Calculated properties

We ran PBEsol+DMFT on orthorhombic Hf2TaTiO8 in C222, orthorhombic and found that its maximum PM-phase persistent d-shell moment is 0.937 μ_B and its largest instantaneous d-shell magnetic moment is 1.326 μ_B.
When CrV2MoN4 in P-3m1 (P-3m1 order with 9% unlike pairs) is calculated with PBEsol+DMFT, the maximum PM-phase persistent d-shell moment is 0.342 μ_B, the largest instantaneous d-shell magnetic moment is 1.923 μ_B and the quasiparticle mass enhancement 1/Z is 1.329.
When tetragonal Sr2FeIr4Ge3 in P-4m2, tetragonal (-1.5% uniaxial strain parallel to [110]) is calculated with PBEsol+DMFT, the maximum PM-phase persistent d-shell moment is 2.495 μ_B and the largest instantaneous d-shell magnetic moment is 2.732 μ_B.
When tetragonal Co9B2Ge4 in I-42m, tetragonal is calculated with PBEsol+DMFT, the maximum PM-phase persistent d-shell moment is 0.288 μ_B, the largest instantaneous d-shell magnetic moment is 1.423 μ_B and the quasiparticle mass enhancement 1/Z is 1.546.
When monoclinic Ti2HfMoC4 in C2/m, monoclinic (ε_biax = -0.75% in the (001) plane) is calculated with PBEsol+DMFT, the maximum PM-phase persistent d-shell moment is 0.099 μ_B, the largest instantaneous d-shell magnetic moment is 1.726 μ_B and the quasiparticle mass enhancement 1/Z is 1.065.
We ran PBEsol+DMFT on La4CoBiSb in Amm2 and found that its maximum PM-phase persistent d-shell moment is 0.079 μ_B, its largest instantaneous d-shell magnetic moment is 1.385 μ_B and its quasiparticle mass enhancement 1/Z is 1.035.
We ran PBEsol+DMFT on monoclinic Mn2Co2Al7 in C2/m, monoclinic (ε_biax = -2% in the (001) plane) and found that its maximum PM-phase persistent d-shell moment is 1.430 μ_B, its largest instantaneous d-shell magnetic moment is 2.312 μ_B and its quasiparticle mass enhancement 1/Z is 2.565.
We ran PBEsol+DMFT on tetragonal Hf3V2C3N2 in I4/mmm, tetragonal and found that its maximum PM-phase persistent d-shell moment is 0.286 μ_B, its largest instantaneous d-shell magnetic moment is 1.795 μ_B and its quasiparticle mass enhancement 1/Z is 1.251.